First-principles data

clean W(110), reaction Hf(NMe2)4 → C8H23HfN4* + H* (by C-H scission; Hf(NMe2)4 = tetrakis(dimethylamido)hafnium) at a full inhibitor layer of benzenethiol (bound by PhSH → C6H5* + S* + ½ H2; 2.0 per nm²), 1.48 nm² cell, gas at 10 Pa
functional: transition-state theory on rev-vdW-DF2//r2SCAN+rVV10
remark: not checked against measurements; a product has no bond to the surface, and might desorb; an unconfirmed saddle; with estimated vibrations
log10 of the reverse rate constant in s⁻¹ (250 °C): 10.4

amorphous HfO2 film surface with an areal OH density of 6.7/nm², reaction [C2H5O]* + HfCl4 → Cl* + [C2H5O]HfCl3 at a full inhibitor layer of ethanol (bound by EtOH + OH* → C2H5O* + H2O; 5.9 per nm²), 1.19 nm² cell, gas at 10 Pa
functional: transition-state theory on optB88-vdW//r2SCAN+rVV10
remark: not checked against measurements; from a constrained structure, not a true saddle; in the adsorbed product the ligand only bridges to the surface; one patch of a glass that a learned potential made; the top may be a constrained point on the way into the layer; with estimated vibrations
log10 of the reverse rate constant in s⁻¹ (250 °C): 3.6

bare Mo(110), reaction MoO2Cl2 → MoOCl2* + O* at a full inhibitor layer of aniline (bound by aniline → C6H6N* + ½ H2; 2.6 per nm²), 1.54 nm² cell, gas at 10 Pa
functional: transition-state theory on rev-vdW-DF2//r2SCAN+rVV10
remark: not checked against measurements; the inhibitors move aside, over an unknown barrier; with estimated vibrations
log10 of the reverse rate constant in s⁻¹ (400 °C): 11.5

amorphous SiO2 film surface with an areal OH density of 4.1/nm², reaction O-H* + Ru(acac)2(CO)2 → O-Ru(acac)(CO)2* + Hacac (Ru(acac)2(CO)2 = bis(acetylacetonato)dicarbonylruthenium) at a full inhibitor layer of (dimethylamino)trimethylsilane (bound by SiMe3(NMe2) + H* → SiC3H9* + C2H7N; 2.8 per nm²), less one molecule per cell,, 1.45 nm² cell, gas at 10 Pa
functional: transition-state theory on ωB97M-V//r2SCAN+rVV10
remark: not checked against measurements; from a constrained structure, not a true saddle; one patch of a glass that a learned potential made; the slab has a lower form; the top may be a constrained point on the way into the layer; with estimated vibrations
log10 of the reverse rate constant in s⁻¹ (250 °C): 5.3
log10 of the reaction probability per collision (250 °C): -13.8

bare TiN(100), reaction RuO4 → RuO3* + O* at a full inhibitor layer of thiophene (bound by thiophene → C4H3S* + ½ H2; 3.9 per nm²), less one molecule per cell,, 1.78 nm² cell, gas at 10 Pa
functional: transition-state theory on r2SCAN+rVV10
remark: not checked against measurements; an unconfirmed saddle; other bonds change too; with estimated vibrations
log10 of the reverse rate constant in s⁻¹ (250 °C): 6.0

clean Ru(0001), reaction Hf(NMe2)4 → C8H23HfN4* + H* (by C-H scission; Hf(NMe2)4 = tetrakis(dimethylamido)hafnium) at a full inhibitor layer of 2,2,6,6-tetramethyl-3,5-heptanedione (enol) (bound by Hthd → C11H19O2* + ½ H2; 1.9 per nm²), 1.57 nm² cell, gas at 10 Pa
functional: transition-state theory on r2SCAN+rVV10
remark: not checked against measurements; a product has no bond to the surface, and might desorb; with estimated vibrations
log10 of the reverse rate constant in s⁻¹ (250 °C): 10.3

amorphous Ta2O5 film surface with an areal OH density of 4.7/nm², reaction [C6H6N]* + MoCl5 → Cl* + [C6H6N]MoCl4* at a full inhibitor layer of aniline (bound by aniline + OH* → C6H6N* + H2O; 3.9 per nm²), 1.27 nm² cell, gas at 10 Pa
functional: transition-state theory on rev-vdW-DF2//r2SCAN+rVV10
remark: not checked against measurements; from a constrained structure, not a true saddle; in the adsorbed product the ligand only bridges to the surface; one patch of a glass that a learned potential made; the slab has a lower form; the top may be a constrained point on the way into the layer; with estimated vibrations
log10 of the reverse rate constant in s⁻¹ (400 °C): 11.1

clean Pt(111), reaction [C2H3O2]* + MoCl5 → Cl* + [C2H3O2]MoCl4* at a full inhibitor layer of acetic acid (bound by AcOH → C2H3O2* + ½ H2; 7.2 per nm²), less one molecule per cell,, 1.67 nm² cell, gas at 10 Pa
functional: transition-state theory on r2SCAN+rVV10
remark: not checked against measurements; a product has no bond to the surface, and might desorb; each molecule is taken to wait as the bound ion; with estimated vibrations
log10 of the reverse rate constant in s⁻¹ (400 °C): 3.4

amorphous Al2O3 film surface with an areal OH density of 7.2/nm², reaction O-H* + WCl5 → O-WCl4* + HCl, 1.11 nm² cell, gas at 10 Pa
functional: transition-state theory on r2SCAN+rVV10
remark: this method missed its lab check on sticking probabilities; a lower path may exist; one patch of a glass that a learned potential made; the slab has a lower form; with estimated vibrations
log10 of the reverse rate constant in s⁻¹ (250 °C): 5.8
log10 of the reaction probability per collision (250 °C): 0.0

non-crystalline Si3N4 with 4.3 surface NH2 and 4.3 surface NH per square nanometer, reaction N-H* + MoCl5 → N-MoCl4* + HCl, 1.16 nm² cell, gas at 10 Pa
functional: transition-state theory on rev-vdW-DF2//r2SCAN+rVV10
remark: this method missed its lab check on sticking probabilities; its edge-sharing tetrahedra may be unusually reactive; one patch of a glass that a learned potential made; the adsorbed by-product has given its proton to another atom; the slab has a lower form
log10 of the reverse rate constant in s⁻¹ (250 °C): 11.2

Cu2O(100) surface bearing 5.6 bridging OH groups per nm², representing the native oxide of copper, reaction [C2H5O]* + HfCl4 → Cl* + [C2H5O]HfCl3 at a full inhibitor layer of ethanol (bound by EtOH + OH* → C2H5O* + H2O; 5.6 per nm²), 1.43 nm² cell, gas at 10 Pa
functional: transition-state theory on r2SCAN+rVV10
remark: not checked against measurements; a higher saddle may lie on the way; an unconfirmed saddle; other bonds change too; with estimated vibrations
log10 of the reverse rate constant in s⁻¹ (250 °C): -1.8

hydroxylated monoclinic ZrO2(-111), with 4.5 bridging OH per nm², reaction O-H* + Hf(NO3)4 → O-Hf(NO3)3* + HNO3, 1.33 nm² cell, gas at 10 Pa
functional: transition-state theory on HSE06-D3(BJ)//r2SCAN+rVV10
remark: r2SCAN+rVV10 missed its lab check on sticking probabilities; a higher saddle may lie on the way; a lower path may exist; the saddle may be that of another motion
log10 of the reverse rate constant in s⁻¹ (250 °C): 11.9
log10 of the reaction probability per collision (250 °C): 0.0

hydroxylated wz-ZnO(0001) slab with a bridging OH surface density of 5.6 nm⁻², reaction O-H* + Hf(NMe2)4 → O-Hf(NMe2)3* + HNMe2 (Hf(NMe2)4 = tetrakis(dimethylamido)hafnium), 1.08 nm² cell, gas at 10 Pa
functional: transition-state theory on HSE06-D3(BJ)//r2SCAN+rVV10
remark: r2SCAN+rVV10 missed its lab check on sticking probabilities; crowded by its periodic images; the polar slab has an unscreened field
log10 of the reverse rate constant in s⁻¹ (250 °C): 6.1
log10 of the reaction probability per collision (250 °C): 0.0

clean Co(0001), reaction C4H9S* + H2O → BuSH + OH* at a full inhibitor layer of butanethiol (bound by BuSH → C4H9S* + ½ H2; 6.1 per nm²), 1.47 nm² cell, gas at 10 Pa
functional: transition-state theory on r2SCAN+rVV10
remark: this method missed its lab check on layers' densities and losses; a higher saddle may lie on the way
log10 of the reverse rate constant in s⁻¹ (250 °C): 12.1
log10 of the reaction probability per collision (250 °C): -16.0